At the DFT-r2SCAN level, Mg2CdZnTe4 [Cm] shows a formation energy of -0.80 eV per atom.
At the DFT-PBEsol level, Zr₂MoAu [Fm3̄m] shows a formation energy of -0.28 eV per atom.
At the DFT-PBEsol level, Hf₂ScN [P6₃/mmc] shows a formation energy of -0.93 eV per atom.
According to DFT-PBEsol, ZnGa₂SiN₄ [I4̄2m] has a formation energy of -0.74 eV per atom.
At the vdW-DF-C09 level, CsBiS₂ [R3̄m] shows a formation energy of -1.06 eV per atom.
At the DFT-PBEsol level, ordered Pb₂ZnSe₀.₅Te₂.₅ [P3m1] shows a formation energy of -0.29 eV per atom.
At the PET-MAD-S 1.6 (machine-learned potential) level, Ta₂Pd [Fmmm] shows a formation energy of -0.21 eV per atom.
According to DFT-HSE06, NbRu5Si4 [P4/mmm] has a formation energy of -0.77 eV per atom.
At the PBEsol+D3 level, Al₂C [P6₃/mmc] shows a formation energy of 0.00 eV per atom.
According to PET-MAD-S 1.6 (machine-learned potential), Sr₂CdP₂ [Cmc2₁] has a formation energy of -1.10 eV per atom.
According to MS-B86bl, SrVO₂ [R3̄m] (remark: not the ground state; doubtful: it includes the strain energy of another functional's geometry) has a formation energy of -2.12 eV per atom.
At the BEEF-vdW level, Ta₃TiV₂Cu₂ [Pmm2] shows a formation energy of 0.13 eV per atom.
At the vdW-DF3-opt1 level, ordered CdS₀.₂Se₀.₆Te₀.₂ [R3m] shows a formation energy of -0.52 eV per atom.
According to RPA@r2SCAN, Sr₃MgO₄ [Cmmm] has a formation energy of -2.86 eV per atom.
At the DFT (LDA) level, RuAl₂ [I4/mmm] (remark: doubtful: it includes the strain energy of another functional's geometry) shows a formation energy of -0.68 eV per atom.
According to DFT-PBEsol, Ca₂PI [R3m] has a formation energy of -1.47 eV per atom.